- bulk fcc Cu without defects, pulled normal to (55-1) at 0 K with the lateral lattice held and no shear, in its smallest cell, which allows no slip: DFT-r2SCAN (remark: not checked against measurements) ideal tensile strength (maximum normal stress) 22.0 GPa